DFT (PBEsol) gives W6Al2GaC3 (Cm) a K_0 of 239 GPa.
DFT (PBEsol) gives Mg3STe2 (Imm2) a K_0 of 42 GPa.
PET-OMAD-S (machine-learned potential) gives Pb2MgSe3 (P-3m1) a K_0 of 50 GPa.
hybrid DFT (HSE06) predicts that MgScPt (Cmcm) has a K_0 of 105 GPa.
SevenNet-0 (machine-learned potential) gives BaRh3Sn2 (P6/mmm) a K_0 of 93 GPa.
SevenNet-0 (machine-learned potential) predicts that RhCu2Ga (P4/mmm) has a K_0 of 159 GPa.
DFT (PBEsol) predicts that V2PdN (P63/mmc) has a K_0 of 239 GPa.
DFT (PBEsol) gives HfSnGe2O8 (Cmmm) a K_0 of 220 GPa.